formula  system  functional  remark  NQCC C_Q for ¹⁷O [MHz]  asymmetry parameter η of the electric field gradient tensor
InGaZnO4 in a low-density amorphous state at 4.75 g/cm³  O atom (bonded to 2 In and 1 Ga; 3.12 Å from the defect) at an O vacancy holding one H (charge +1; as H on metal; the missing O was bonded to 2 In and 1 Ga; nearest metals Ga at 1.8 Å, In at 2.3 Å, In at 2.7 Å, Zn at 3.2 Å and In at 3.5 Å)  r2SCAN  such values missed their lab check; a learned potential made the glass  5.41  0.47